[DFT-r2SCAN] YIrSn (space group P-62m): interband ε2 (0.5 eV) = 60, interband ε2 (0.75 eV) = 22, interband ε2 (1 eV) = 16, interband ε2 (1.25 eV) = 16, interband ε2 (1.5 eV) = 16, interband ε2 (2 eV) = 13
[DFT-r2SCAN] LiScPu2S4 (space group P2/m): formation energy = -2.1 eV/atom
[r2SCAN+rVV10] TlIn2PaSe4 (space group P2/m): calculated band gap with spin-orbit coupling = 0.00 eV
[DFT-r2SCAN] tetragonal AgCu4 (space group P4/nmm, No. 129): colour CIELAB (L*) = 87, colour CIELAB (a*) = 2, colour CIELAB (b*) = 6, colour CIELAB (C*) = 6
[DFT-r2SCAN] tetragonal Ni9Sn2Zn (space group P4/mmm, No. 123): elastic constant (C11) = 263 GPa, elastic constant (C12) = 148 GPa, elastic constant (C13) = 153 GPa, elastic constant (C33) = 252 GPa, elastic constant (C44) = 115 GPa, elastic constant (C66) = 110 GPa
[DFT-r2SCAN] tetragonal IrNi4Pt5 (space group P4/mmm, No. 123): interband ε2 (0.5 eV) = 138, interband ε2 (0.75 eV) = 76, interband ε2 (1 eV) = 53, interband ε2 (1.25 eV) = 42, interband ε2 (1.5 eV) = 37, interband ε2 (2 eV) = 23
[DFT-r2SCAN] monoclinic CrFeGe2 (space group P2_1, No. 4): formation energy = 0.1 eV/atom
[DFT-r2SCAN] tetragonal Nd10S19 (space group P4_2/n, No. 86): distance to the next valence band = 0.00 eV